Calculated properties

Rb2ClBr [P4/mmm], +3% biaxial strain in the (001) plane, other dimensions held
functional: GW (G₀W₀@PBE)
calculated band gap: 6.34 eV